Calculated properties

polar orthorhombic ZrO2 (space group 29) with a cation-site Ce fraction of 12.5%, uniform switching through the tetragonal structure, (111) film, ε_biax = +2%, one quasirandom Zr28Ce4O64 cell by HSE06 on r²SCAN+rVV10 geometries (remark: not checked against measurements; probably an upper bound) => polarization switching barrier 14.6 meV per formula unit
orthorhombic (oIII, Pca2_1) Hf0.5Zr0.5O2 with 1.56% of its oxygen sites left vacant without charge compensation, (111)-oriented film at +2% epitaxial strain, biaxial, one Hf16Zr16O63 special quasirandom structure, uniform switching in which polar layers become spacers and vice versa by r²SCAN+rVV10 (remark: not checked against measurements; another path to the same state is lower) => polarization switching barrier 80.0 meV per formula unit
AlN (wurtzite), O content 6.25% of anion sites, compensating cation vacancies 2.08% of cation sites, (0001) film at -3% biaxial strain, Al47N45O3 cell, uniform polarization reversal through the layered hexagonal structure by DFT-LDA (remark: not checked against measurements) => polarization switching barrier 629.9 meV per formula unit, relative energy of the reversed state (initial state = 0, dopants not redistributed) 0.0 meV per formula unit
wurtzite GaN co-doped with Ca (16.7% of cation sites) and Hf (16.7% of cation sites), (0001)-oriented film at +2% epitaxial strain, biaxial, one Ga32Ca8Hf8N48 special quasirandom structure, uniform switching through the hexagonal layered (h-BN-type) phase by HSE06 on r²SCAN+rVV10 geometries (remark: not checked against measurements) => polarization switching barrier 264.9 meV per formula unit
wurtzite AlN co-doped with Zn (8.33% of cation sites) and Ti (8.33% of cation sites), (0001) film under 0% biaxial strain, one quasirandom Al40Zn4Ti4N48 supercell, lowest of the unconstrained polarization-reversal paths found, 48 f.u. reversed by r²SCAN+rVV10 (remark: not checked against measurements) => polarization switching barrier 81.8 meV per formula unit
wurtzite Al0.75Sc0.25N with O on 6.25% of the anion sites and compensating vacancies on 2.08% of the cation sites, (0001) film at +1% biaxial strain, one quasi-random Al35Sc12N45O3 cell, uniform polarization reversal through the layered hexagonal structure by DFT-LDA (remark: not checked against measurements) => polarization switching barrier 176.0 meV per formula unit, relative energy of the reversed state (initial state = 0, dopants not redistributed) 8.9 meV per formula unit
wurtzite ZnO with Cd on 25% of the cation sites, (0001) film at +1% biaxial strain, one quasi-random Zn36Cd12O48 cell, lowest unconstrained path found for polarization reversal in 48 formula units by DFT-LDA (remark: not checked against measurements) => polarization switching barrier 54.4 meV per formula unit
Ti-doped wurtzite ZnO with Ti on 4.17% of cation sites and charge-compensating vacancies on 4.17% of cation sites, σ = 0, Zn44Ti2O48 SQS (one configuration), homogeneous P reversal, wurtzite → h-BN-like → inverted wurtzite by r2SCAN meta-GGA (remark: not checked against measurements) => polarization switching barrier 79.4 meV per formula unit, relative energy of the reversed state (initial state = 0, dopants not redistributed) 0.0 meV per formula unit, c-axis spontaneous polarization, half the polarization change on switching 83.5 μC/cm²
wurtzite ZnO with Na on 8.33% of the cation sites and compensating vacancies on 4.17% of the O sites, zero pressure, single Zn44Na4O46 SQS realization, lowest switching path found with all atoms free to move independently, 48 f.u. by DFT-LDA (remark: not checked against measurements) => polarization switching barrier 50.4 meV per formula unit
polar o-HfO2 with 6.25% of the cations replaced by La and 1.56% of the O sites left vacant as compensation, (111)-oriented film at 0% epitaxial strain, biaxial, one Hf30La2O63 special quasirandom structure, uniform switching through the Pbcm phase, oxygen ions passing through the cation planes by DFT-LDA (remark: not checked against measurements) => polarization switching barrier 151.4 meV per formula unit, relative energy of the reversed state (initial state = 0, dopants not redistributed) 4.9 meV per formula unit, c-axis spontaneous polarization, half the polarization change on switching 66.2 μC/cm²
polar orthorhombic Pca21 phase of ZrO2 codoped with nitrogen on 1.56% and hydrogen on 1.56% of the anion sites, stress-free Zr32O62NH supercell, uniform ferroelectric switching through the tetragonal phase by r²SCAN+rVV10 (remark: not checked against measurements) => polarization switching barrier 38.9 meV per formula unit, relative energy of the reversed state (initial state = 0, dopants not redistributed) 2.3 meV per formula unit, c-axis spontaneous polarization, half the polarization change on switching 52.1 μC/cm²
Ba- and Nb-codoped o-ZrO2 (Pca2₁), Ba at 6.25% and Nb at 12.5% of the cation sublattice, σ = 0, Zr26Nb4Ba2O64 SQS (one configuration), homogeneous P reversal through P4_2/nmc by r²SCAN+rVV10 (remark: not checked against measurements) => polarization switching barrier 30.0 meV per formula unit, relative energy of the reversed state (initial state = 0, dopants not redistributed) -19.7 meV per formula unit, c-axis spontaneous polarization, half the polarization change on switching 53.3 μC/cm²
In-substituted wurtzite GaN (8.33% cation-site substitution), (0001)-oriented film at -2% epitaxial strain, biaxial, one Ga44In4N48 special quasirandom structure, uniform switching through the hexagonal layered (h-BN-type) phase by HSE06 on r²SCAN+rVV10 geometries (remark: not checked against measurements) => polarization switching barrier 652.0 meV per formula unit
polar o-ZrO2 with 6.25% of the cations replaced by La and 1.56% of the O sites left vacant as compensation, (001) film under -2% biaxial strain, one quasirandom Zr30La2O63 supercell, lowest of the unconstrained polarization-reversal paths found, 32 f.u. reversed by r2SCAN meta-GGA (remark: not checked against measurements) => polarization switching barrier 30.5 meV per formula unit
Sr- and Ta-codoped o-Hf0.5Zr0.5O2 (Pca2₁), Sr at 6.25% and Ta at 12.5% of the cation sublattice, σ = 0, Hf13Zr13Ta4Sr2O64 SQS (one configuration), homogeneous P reversal through P4_2/nmc by HSE06 on r²SCAN+rVV10 geometries (remark: not checked against measurements) => polarization switching barrier 47.5 meV per formula unit
Sc- and Mo-codoped o-ZrO2 (Pca2₁), Sc at 6.25% and Mo at 3.12% of the cation sublattice, σ = 0, Zr29Sc2MoO64 SQS (one configuration), homogeneous P reversal through P4_2/nmc by DFT-LDA (remark: not checked against measurements) => polarization switching barrier 33.6 meV per formula unit, relative energy of the reversed state (initial state = 0, dopants not redistributed) -1.1 meV per formula unit, c-axis spontaneous polarization, half the polarization change on switching 56.4 μC/cm²
polar o-HfO2 with 6.25% of the cations replaced by Gd and 1.56% of the O sites left vacant as compensation, (111)-oriented film at 0% epitaxial strain, biaxial, one Hf30Gd2O63 special quasirandom structure, uniform switching through the Pbcm phase, oxygen ions passing through the cation planes by DFT (PBEsol) (remark: not checked against measurements) => polarization switching barrier 160.6 meV per formula unit, relative energy of the reversed state (initial state = 0, dopants not redistributed) 3.4 meV per formula unit, c-axis spontaneous polarization, half the polarization change on switching 66.9 μC/cm²
polar o-HfO2 with 6.25% of the cations replaced by Sc and 1.56% of the O sites left vacant as compensation, (001)-oriented film at -1% epitaxial strain, biaxial, one Hf30Sc2O63 special quasirandom structure, uniform switching in which polar layers become spacers and vice versa by HSE06 on r²SCAN+rVV10 geometries (remark: not checked against measurements) => polarization switching barrier 66.7 meV per formula unit
Y- and V-codoped o-ZrO2 (Pca2₁), Y at 6.25% and V at 6.25% of the cation sublattice, zero pressure, single Zr28Y2V2O64 SQS realization, lowest switching path found with all atoms free to move independently, 32 f.u. by r²SCAN+rVV10 (remark: not checked against measurements; the path passes a structure below both polar states; its saddle is one of uniform reversal) => polarization switching barrier 1.2 meV per formula unit
polar orthorhombic ZrO2 (space group 29) with a cation-site Sn fraction of 6.25%, (111) film under -2% biaxial strain, one quasirandom Zr30Sn2O64 supercell, lowest of the unconstrained polarization-reversal paths found, 32 f.u. reversed by r²SCAN+rVV10 (remark: not checked against measurements) => polarization switching barrier 23.1 meV per formula unit
Sc- and W-codoped o-ZrO2 (Pca2₁), Sc at 6.25% and W at 3.12% of the cation sublattice, σ = 0, one Zr29Sc2WO64 SQS supercell, coherent polarization reversal with polar/spacer layer exchange by HSE06 on r²SCAN+rVV10 geometries (remark: not checked against measurements; the band's highest image may be no saddle; may be too low, as this method's own top may lie elsewhere; another path to the same state is lower) => polarization switching barrier 25.1 meV per formula unit
wurtzite Al0.75Sc0.25N with Ca on 2.08% of the cation sites and O on 2.08% of the anion sites, stress-free, one quasi-random Al35Sc12CaN47O cell, lowest unconstrained path found for polarization reversal in 48 formula units by r²SCAN+rVV10 (remark: not checked against measurements) => polarization switching barrier 77.9 meV per formula unit
polar o-Hf0.5Zr0.5O2 with 12.5% of the cations replaced by Sc and 3.12% of the O sites left vacant as compensation, (001) film under 0% biaxial strain, one quasirandom Hf14Zr14Sc4O62 supercell, lowest of the unconstrained polarization-reversal paths found, 32 f.u. reversed by r²SCAN+rVV10 (remark: not checked against measurements) => polarization switching barrier 23.0 meV per formula unit
Ba- and Ta-codoped o-HfO2 (Pca2₁), Ba at 6.25% and Ta at 12.5% of the cation sublattice, zero stress, single Hf26Ta4Ba2O64 SQS, homogeneous polarization switching via Pbcm, O ions crossing the cation planes by DFT (PBEsol) (remark: not checked against measurements) => polarization switching barrier 100.9 meV per formula unit, relative energy of the reversed state (initial state = 0, dopants not redistributed) 2.7 meV per formula unit, c-axis spontaneous polarization, half the polarization change on switching 65.1 μC/cm²